Q: What does hybrid DFT (HSE06) give for a vacancy–Si defect pair (v_O–Si_La) in hexagonal lanthana (P-3m1, #164) (charge +2, spin 1/2, on the O site with 6 La at a mean 2.73 Å, about Cs symmetry, nucleus: O with 4 La at 2.35 to 2.45 Å, 2.35 Å from the atom with the most spin)?
A: The net p-electron spin within the atom's projector augmented-wave sphere is 0.004 electrons.

Q: What does CCSD(T)//ωB97X-D3(BJ) give for the gas-phase ion-pair formation e⁻ + Y(OH)(OEt)2 → Y(OEt)2⁺ + OH⁻ + e⁻ (remark: not checked against measurements)?
A: The Eth (thermochemical, 0 K) is 8.95 eV.

Task: estimate the DFT (r2SCAN) result for Sn_i diffusion in hexagonal MoC (molybdenum monocarbide) (P-6m2, #187).
Answer: QB(Sn, TS) from Bader charge analysis 0.60 e, magnetic moment of Sn at the transition state 0 μ_B, defect relaxation volume in the saddle-point configuration 26.8 Å3, shortest Sn-C interatomic distance at the saddle point 2.00 Å and shortest Sn-Mo interatomic distance at the saddle point 2.39 Å

Q: What does DFT (r2SCAN) give for Fe on Si's site in zinc-blende SiGe (F-43m) (an ordered alloy, in its lowest form at each charge) (remark: the spin is unsure; not checked against measurements)?
A: The E(0/-) - E_VBM is 0.16 eV, the pressure derivative of the (0/-1) level position above the valence-band maximum is 6 meV/GPa and the d[EC − ε(0/-1)]/dP is -23 meV/GPa.

Q: What does r²SCAN on r²SCAN+rVV10 geometries give for one He atom in La2Si2O7 in the amorphous state (lowest-energy site in one cell, centered 2.96 Å from the nearest atom of the pristine glass, shortest contact He–La 2.96 Å) (remark: not checked against measurements; a learned potential made the glass)?
A: The dissolution energy (referenced to the free gas, negative if favorable) is 0.01 eV.

Q: What does DFT (r2SCAN) give for aluminum on the silicon sublattice at the Si core of a basal 90° Shockley partial in hexagonal SiC (silicon carbide) (P63mc, #186) (4H polytype, Burgers vector 1/3⟨1-100⟩, line along ⟨11-20⟩, glide plane (0001), core structure: glide set, with the single-period reconstruction, one defect per 12.3 Å of line) (remark: this method missed its lab check in Si)?
A: The binding energy to the dislocation in charge state -1 (positive = attractive) is 0.45 eV.

Q: What does r²SCAN+rVV10 give for the reaction AlMe3 → AlMe2* + Me* (dissociative adsorption) on bare Cu(100) surface (1.01 nm² supercell) (remark: not checked against measurements)?
A: The pre-reaction adsorption energy, negative when bound is -1.40 eV and the reaction energy relative to the separated reactants is -1.25 eV.

Q: What does RPBE on rescaled r²SCAN geometries give for an extra He atom in amorphous Ti37Al27C36 (in one cell, at the highest saddle of the easiest endless path, with nearby atoms Ti 1.80, Al 2.16, Al 2.36 Å away, without zero-point energy) (remark: not checked against measurements; for H in metallic glasses such barriers are mostly above the measured ones; a learned potential made the glass)?
A: The activation energy of permeability per atom relative to He gas is 2.98 eV and the energy barrier to diffusion E_diff is 1.26 eV.

Task: estimate the r²SCAN+rVV10 result for a shorted FeCAP made of (001)-oriented Pca21 Hf0.5Zr0.5O2 and W(110) electrodes (8 cation planes thick, ordered alloy, bcc W strained to fit the film, abrupt single-domain model, polarization counted from cubic fluorite, with Mg in place of all the outermost cations and 1 O removed for each outermost cation at its top interface, polarized toward the top interface, planes counted from the interface that the polarization points away from) (remark: not checked against measurements; the film became distorted at an interface).
Answer: plane-resolved DOS at E = EF in cation plane no. 1 0.093 per eV per cation, plane-resolved DOS at E = EF in cation plane no. 2 0.0050 per eV per cation, plane-resolved DOS at E = EF in cation plane no. 3 0.00024 per eV per cation, plane-resolved DOS at E = EF in cation plane no. 4 2.2e-05 per eV per cation, plane-resolved DOS at E = EF in cation plane no. 5 5.7e-05 per eV per cation and plane-resolved DOS at E = EF in cation plane no. 6 0.00060 per eV per cation

Task: estimate the harmonic transition-state theory on RPBE//rev-vdW-DF2 result for the reaction N2H4* → 2 NH2* on Ru(10-15) precovered with 1.2 dmbd per nm² (1.69 nm² cell, dmbd: 2,3-dimethylbutadiene).
Answer: 200 °C forward rate constant, log10(k/s⁻¹) 9.7, 300 °C forward rate constant, log10(k/s⁻¹) 10.4, 400 °C forward rate constant, log10(k/s⁻¹) 10.9 and log10 of the reverse rate constant in s⁻¹ at 300 °C, per site at unit coverages -13.7

Task: estimate the rev-vdW-DF2 result for the band of the symmetric C-H stretch of CH2 bonded to two C (mixed with the C-H stretch of CH bonded to two C and Ir; the higher in wavenumber of 2 such; 2 modes per cell) at the reacting site after the step O-H* + Ir(EtCp)(cod) → O-Ir(cod)* + EtCpH (cod = 1,5-cyclooctadiene) on α-cristobalite SiO2(101) with 4.9 single silanols per nm² (1.6 nm² cell) (remark: not checked against measurements; the product may have lower forms).
Answer: infrared band strength per cell for out-of-plane polarisation 36 km/mol

Q: What does r²SCAN on HSE06 geometries give for C on Si's site next to Ti on Si's site in beta-Si3N4 (P63/m) (charge +1, spin 1/2, about C1 symmetry, nucleus: N with 2 Si at 1.72 Å, with the most spin)?
A: The ¹⁴N nuclear quadrupole coupling constant is 4.91 MHz and the net spin within the atom's Voronoi cell is 0.753 electrons.

Task: estimate the DFT (r2SCAN) result for an In atom (bonded to 6 O; 3.99 Å from the defect) at an O vacancy (charge +2; the missing O was bonded to 3 In and 1 Ga; nearest metals In at 2.1 Å, Ga at 2.2 Å, In at 2.3 Å, In at 2.6 Å and Ga at 3.4 Å) in amorphous indium-gallium oxide (1:1 In:Ga) (remark: not checked against measurements; a learned potential made the glass; without the cell's charged background, about 0.2 eV higher per unit of positive charge; with the core hole its sign may differ).
Answer: In 1s BE shift (initial state only) vs. mean In BE of the defect-free film 0.14 eV and initial-state ΔBE(In 1s) vs. the same atom without the defect 0.65 eV

Task: estimate the DFT (r2SCAN) result for an O atom (bonded to 2 In and 2 Zn; 3.88 Å from the defect) at interstitial H (charge -1; as a hydroxyl; nearest metals Zn at 2.4 Å, Zn at 2.4 Å, Zn at 2.7 Å, Zn at 2.8 Å and Zn at 2.9 Å) in amorphous indium-zinc oxide (1:3 In:Zn) (remark: such values missed their lab check; a learned potential made the glass; it may ionize in a larger cell; metals trap two of the electrons, and in HSE06 such forms are almost never as stable as charge +1; includes a lasting rearrangement of the glass).
Answer: ¹⁷O QCC (C_Q) 1.04 MHz and quadrupolar asymmetry 0.86

Task: estimate the LAK on r²SCAN geometries result for a Zn atom (bonded to 4 O; 2.13 Å from the defect) at an O vacancy holding one H (charge +1; as H on metal; the missing O was bonded to 1 In, 2 Ga and 1 Zn; nearest metals Ga at 2.0 Å, Zn at 2.1 Å, In at 2.3 Å, Ga at 2.4 Å and Ga at 3.4 Å) in amorphous In-Ga-Zn oxide (In:Ga:Zn = 2:3:1) (remark: such values missed their lab check; a learned potential made the glass; includes a lasting rearrangement of the glass).
Answer: ⁶⁷Zn NQCC (C_Q) 21.8 MHz

Q: What does HSE06 ΔSCF on r²SCAN+rVV10 geometries give for a C atom (in C2H6In; bonded to 3 H and In; one of 2 alike) of the adsorbed product of the step O-H* + InMe3 → O-InMe2* + CH4 on hydroxylated wurtzite ZnO(10-10), with 3.0 terminal OH, 3.0 bridging OH and 3.0 H2O per nm² (coverage 0.75 per nm²) (remark: its lab check passed, but had no case like this; the product may have lower forms)?
A: The C 1s BE (vs. E_vac of the adsorbate-free surface, one-point calibration to experiment) is 288.77 eV.

Task: estimate the DFT (r2SCAN) result for Ag interstitial in a-Ru46W28N26 (optimized from starting points in the largest free-volume pockets, avg. over sites) (remark: not checked against measurements; a learned potential made the glass; the glass settled further at some sites).
Answer: E_sol vs. bulk Ag 1.22 eV

Q: What does RPBE//r²SCAN+rVV10 give for the reaction Ba* + 2 F* + 2 Al(CH3)3(g) → Ba vacancy + Ba(CH3)2(g) + 2 AlF(CH3)2(g) at a top Ba atom (originally bonded to 7 F) on BaF2(111) (1.48 nm² cell) (remark: r2SCAN+rVV10 missed its lab check on which materials etch)?
A: The overall energy of reaction per atom etched is 5.79 eV.

Task: estimate the r²SCAN+rVV10 result for the reaction O-H* + Ta(NMe2)5 → O-Ta(NMe2)4* + HNMe2 (first ligand exchange) on chlorinated α-Al2O3(0001), with 5.1 terminal Cl and 5.1 bridging OH per nm² (1.37 nm² cell) (remark: not checked against measurements).
Answer: pre-reaction adsorption energy, negative when bound -0.55 eV and reaction energy at the most stable site found, from separated reactants to separated products 0.49 eV

Q: What does r²SCAN+rVV10 give for the etch step HF(g) → F (on 1 Zr) + H (on 1 O), with the surface's Zr-F and Zr-F formed, and O-Zr and Zr-F parted (HF splitting its H-F bond, starting over Zr and O) on fluorinated monoclinic ZrO2(-111) carrying 18.0 F per square nanometre (cell area 1.33 nm²) (remark: the surface is metastable, as it has a lower form)?
A: The position of the slab's highest filled level prior to reaction, with the vacuum level set to zero is -9.63 eV, the vacuum-aligned LUMO level of the starting slab is -4.92 eV and the change Δp in the outward component of the cell's electric dipole moment from the starting surface to the final state with products adsorbed is 0.11 e Å.

Task: estimate the DFT (r2SCAN) result for dissolved Ir in NiSi2 (Fm-3m) (rich limits set by the pure elements or spontaneous vacancies, ignoring other compounds) (remark: this method missed its lab check; may not be converged with the cell's size; this route is in doubt).
Answer: Q (V_Si mechanism, equilibrium, Ni-rich, from the most stable site) 2.03 eV and equilibrium activation energy Q for diffusion via Si vacancies in the Si-rich limit, measured from its lowest-energy site 2.70 eV

Q: What does PBEsol on HSE06 geometries give for Mg incorporated on the B sublattice in h-boron nitride (at the measured lattice, charge 0, spin 1/2, about C1 symmetry, nucleus: N with 3 B at 1.44 to 1.45 Å, 2.4 Å from the atom with the most spin, mean of 2 alike)?
A: The ¹⁴N isotropic hyperfine coupling constant is 7.29 MHz, the nitrogen-14 anisotropic hyperfine parameter (A∥ − a)/2 is 2.37 MHz and the net spin within the atom's Voronoi cell is 0.039 electrons.

Task: estimate the hybrid DFT (HSE06) result for Y on C's site in Si2CN4 (Aea2) (remark: the host's gap may be too narrow; not checked against measurements).
Answer: E(0/-) - E_VBM 2.53 eV and E_CBM - E(0/-) 3.25 eV

Q: What does DFT (r2SCAN) give for a (110) slab of cubic BeSe (beryllium selenide) (F-43m, #216) (18.3 Å thick slab, relaxed (1×1) surface cell, cleaved between planes 1.83 Å apart, both surfaces terminated by Be and Se, Se atom 1.94 Å below the topmost atom)?
A: The out-of-plane displacement Δz from the bulk site (positive outward) is 0.00 Å, the in-plane displacement from the bulk position is 0.01 Å, the QTAIM atomic charge is -1.64 e and the nearest Se–Be separation is 2.165 Å.